With DFT-r2SCAN, we obtain for tetragonal CaNi2Al2 (P4/nmm, tetragonal) (remark: metallic, and in good metals electrons carry most of the heat) a Pugh ratio (K/G) of 3.58, a longitudinal elastic wave velocity (vl) of 5.49 km/s, a transverse sound velocity of 2.47 km/s, a Debye-averaged speed of sound of 2.79 km/s, a θ_Debye of 325 K and an amorphous limit of the lattice thermal conductivity of 0.89 W/mK.
With DFT-r2SCAN, we obtain for tetragonal Ca2Pt4Al3Sn (P-4m2, tetragonal) a bare intraband plasma frequency ħω_p of 4.66 eV, a lowest of the three principal unscreened plasma energies of 3.32 eV, a lowest plasmon frequency of 13.27 eV, a plasmonic FOM (−Re ε/Im ε) at 633 nm of 0.76, a solar-weighted absorptance of an optically thick sample of 31 % and a daylight transmission at 10 nm thickness of 33 %.
Calculations on Mg2VNi3Bi3 (Cc) with DFT-r2SCAN yield an E above hull of 66 meV/atom, a cohesive energy of 3.36 eV atom⁻¹, a ρ_calc of 8.72 g/cm³ and a heat of formation with spin-orbit effects included of -0.110 eV atom⁻¹.
With DFT-r2SCAN, we obtain for monoclinic Ta5Mo3 (P2/m, monoclinic) a L* (CIELAB colour) of 79, an a* of 0.00, a CIELAB b* (+ yellow, − blue) of 2 and a CIELAB chroma of 2.
Calculations on monoclinic Tm3Co2Ge4 (C2/m, monoclinic) with DFT-r2SCAN yield a Tm 5d PDOS per atom integrated over occupied states of 2.2, an occupied Tm 5d band center relative to the Fermi level of -2.86 eV, a Co 3d PDOS per atom integrated over occupied states of 7.9, an occupied Co 3d band center relative to the Fermi level of -2.08 eV, a Ge 4s PDOS per atom integrated over occupied states of 1.3 and an occupied Ge 4s band center relative to the Fermi level of -9.11 eV.
With DFT-r2SCAN, we obtain for tetragonal HfRh2IrB (P4/mmm, tetragonal) a partial DOS of Hf 5d states at EF per eV and Hf atom of 0.002, a partial DOS of Rh 4d states at EF per eV and Rh atom of 0.050, a partial DOS of Ir 5d states at EF per eV and Ir atom of 0.075 and a partial DOS of B 2p states at EF per eV and B atom of 0.004.
With DFT-r2SCAN, we obtain for BaBi15Ti12O48 (P1) a minimum Ti–O interatomic distance of 1.73 Å, a minimum Bi–O interatomic distance of 2.19 Å and a minimum Ba–O interatomic distance of 2.62 Å.
Calculations on monoclinic ThS2Br2 (C2/m, monoclinic) with r2SCAN+rVV10 yield a ⟨q_Bader⟩(Th) of 2.36 e, a ⟨q_Bader⟩(S) of -0.54 e and a ⟨q_Bader⟩(Br) of -0.64 e.